Simulation summary

When a surface Cu atom (bonded to 9 Cu, and to Mo of the adsorbate; level with the adsorbate-free surface's top heavy atom) beside the adsorbed product of the step MoCl4* → MoCl3* + Cl* (earlier: MoCl5 dissociates at its bond to Cl) on pristine Cu(111) (surface concentration Γ = 1.14 nm⁻²) is calculated with RPBE ΔSCF on r2SCAN+rVV10 geometries (remark: its lab check passed, but had no case like this; the product may have lower forms), the binding energy of the Cu 2p3/2 photoemission line (zero at the Fermi level, calibrated using one measured line) is 932.63 eV and the XPS chemical shift of Cu 2p3/2 from the substrate component is -0.18 eV.